{"formula": "Co3Cu", "sg": "P4/mmm, #123", "case": "(110) slab, 7.0 Å thick film", "xc": "r2SCAN", "magnetic moment per atom [μB per atom]": 1.4}
{"formula": "VAl5", "sg": "P6322, #182", "case": "(10-10) slab, 8.4 Å thick film", "xc": "HSE06", "magnetic moment per atom [μB per atom]": 0.4}
{"formula": "TaFe4Cd", "sg": "F-43m, #216", "xc": "HSE06", "magnetic moment per atom [μB per atom]": 1.5}
{"formula": "Fe3Pt4Ni2", "sg": "C2/m, #12", "case": "(100) slab, 7.8 Å thick film", "xc": "HSE06", "remark": "doubtful: the cells may be in different spin or electronic states, so their differences needn't come from the stated change", "magnetic moment per atom [μB per atom]": 1.5}